V2LaBaO6 [#123] / DFT-r2SCAN / volumetric mass density 6.56 g cm⁻³ / signed distance to the hull of all other phases (positive above) 5 meV per atom / cohesive energy 6.39 eV atom⁻¹ / Fermi-level density of states 0.30 per eV per atom
NaSiAsO5 [#1] / DFT-r2SCAN / volumetric mass density 4.18 g cm⁻³ / signed distance to the hull of all other phases (positive above) 66 meV per atom / cohesive energy 4.94 eV atom⁻¹
Mn3CdS4 [#215] / DFT-r2SCAN / volumetric mass density 3.76 g cm⁻³ / signed distance to the hull of all other phases (positive above) 13 meV per atom / cohesive energy 3.85 eV atom⁻¹
LaAuSn [P-62m], no spin / DFT-r2SCAN / volumetric mass density 9.70 g cm⁻³ / cohesive energy 4.37 eV atom⁻¹ / Fermi-level density of states 0.51 per eV per atom
TiNb4Si3 [I4/mcm] / DFT-PBE / volumetric mass density 6.59 g cm⁻³ / signed distance to the hull of all other phases (positive above) 22 meV per atom / cohesive energy 6.55 eV atom⁻¹ / Fermi-level density of states 0.66 per eV per atom
Mn3CaO6 [#146] / r2SCAN+U / volumetric mass density 4.61 g cm⁻³ / signed distance to the hull of all other phases (positive above) 51 meV per atom
GaLiSi [#187] / DFT-r2SCAN / volumetric mass density 3.60 g cm⁻³ / cohesive energy 3.27 eV atom⁻¹ / Fermi-level density of states 0.032 per eV per atom
BeLi3F5 [#129] / DFT-r2SCAN / volumetric mass density 2.52 g cm⁻³ / cohesive energy 4.70 eV atom⁻¹
Nb2VC2 [R3m] / DFT-r2SCAN / volumetric mass density 7.17 g cm⁻³ / cohesive energy 7.14 eV atom⁻¹ / Fermi-level density of states 0.42 per eV per atom
BeGa2O4 [P21/m], no spin / r2SCAN+U / volumetric mass density 4.49 g cm⁻³
FeLi2O3 [#5] / DFT-r2SCAN / volumetric mass density 3.89 g cm⁻³ / signed distance to the hull of all other phases (positive above) 9 meV per atom / cohesive energy 4.62 eV atom⁻¹
monoclinic potassium hexaiodotellurate / DFT-PBE / volumetric mass density 3.91 g cm⁻³ / signed distance to the hull of all other phases (positive above) -25 meV per atom / cohesive energy 2.10 eV atom⁻¹
cesium cobalt trichloride (CsCoCl3) [#194] / DFT-PBE / volumetric mass density 3.51 g cm⁻³ / signed distance to the hull of all other phases (positive above) 3 meV per atom / cohesive energy 3.24 eV atom⁻¹ / Fermi-level density of states 0.46 per eV per atom
silica (SiO2) [#119] / DFT-PBE / volumetric mass density 1.56 g cm⁻³ / signed distance to the hull of all other phases (positive above) 26 meV per atom / cohesive energy 6.36 eV atom⁻¹ [measured: SiO2 (cristobalite): cohesive energy 1845 kJ/mol; SiO2 (α-tridymite): density 2.26 g/cm³]
magnesium nitride chloride (Mg2NCl) [#166] / DFT-r2SCAN / volumetric mass density 2.92 g cm⁻³ / cohesive energy 3.76 eV atom⁻¹
ThCu3Ca4O12 [#204] / DFT-r2SCAN / volumetric mass density 4.94 g cm⁻³ / signed distance to the hull of all other phases (positive above) 365 meV per atom / cohesive energy 4.86 eV atom⁻¹
NdPO4 [P21/c] / DFT-r2SCAN / volumetric mass density 5.39 g cm⁻³ / signed distance to the hull of all other phases (positive above) -174 meV per atom [measured: density 5.43 g/cm³ (monazite, natural mineral, calculated from cell)]
IrNiHf2H2 [#2] / DFT-r2SCAN / volumetric mass density 13.94 g cm⁻³ / signed distance to the hull of all other phases (positive above) 63 meV per atom / cohesive energy 5.47 eV atom⁻¹ / Fermi-level density of states 0.33 per eV per atom
Mn6MgP4 [#187] / DFT-PBE / volumetric mass density 5.87 g cm⁻³ / signed distance to the hull of all other phases (positive above) -4 meV per atom / cohesive energy 4.09 eV atom⁻¹ / Fermi-level density of states 0.68 per eV per atom
Ni3NaF12 [#148] / r2SCAN+U / volumetric mass density 3.80 g cm⁻³
PtBTe3 [#148] / r2SCAN+rVV10 / volumetric mass density 8.11 g cm⁻³ / signed distance to the hull of all other phases (positive above) 32 meV per atom / cohesive energy 4.21 eV atom⁻¹
Pb2CrTaO6 [Fm-3m] / DFT-r2SCAN / volumetric mass density 9.86 g cm⁻³ / cohesive energy 5.64 eV atom⁻¹
Cs3Au3As2 [R-3m] / DFT-r2SCAN / volumetric mass density 6.99 g cm⁻³ / signed distance to the hull of all other phases (positive above) -57 meV per atom / cohesive energy 2.87 eV atom⁻¹
SiB2O5 [#82] / DFT-PBE / volumetric mass density 1.07 g cm⁻³ / signed distance to the hull of all other phases (positive above) 23 meV per atom / cohesive energy 6.59 eV atom⁻¹